DFT results

- Ta4WSi3 (tantalum tungsten silicide) in I4/mcm, no. 140: r²SCAN cell volume per atom 15.4 Å^3/atom